r²SCAN+U predicts that FeVF4 (iron vanadium fluoride) [Cmmm] (temperature: 300) (remark: without scattering by spins) has a phonon thermal conductivity κph in the direction where it is highest, from the Boltzmann equation with r2SCAN+U at 300 K of 14.20 W/m-K, a directionally averaged isotopically pure lattice thermal conductivity κ_lat at 300 K from the Boltzmann transport equation with r²SCAN+U of 9.97 W/m-K, a κph,a (300 K, r2SCAN+U BTE) of 8.00 W/m-K, a b-axis κL at 300 K from the phonon BTE with r2SCAN+U of 7.68 W/m-K and a c-axis lattice thermal conductivity at 300 K from the Boltzmann transport equation with r2SCAN+U of 14.20 W/m-K.

r²SCAN+U gives Cu3MoO6 (copper molybdenum oxide) [Pa-3] (temperature: 300) (remark: without scattering by spins) a phonon thermal conductivity κph in the direction where it is highest, from the Boltzmann equation with r2SCAN+U at 300 K of 1.63 W/m-K, a directionally averaged isotopically pure lattice thermal conductivity κ_lat at 300 K from the Boltzmann transport equation with r²SCAN+U of 1.64 W/m-K, a κph,a (300 K, r2SCAN+U BTE) of 1.63 W/m-K, a b-axis κL at 300 K from the phonon BTE with r2SCAN+U of 1.63 W/m-K and a c-axis lattice thermal conductivity at 300 K from the Boltzmann transport equation with r2SCAN+U of 1.63 W/m-K.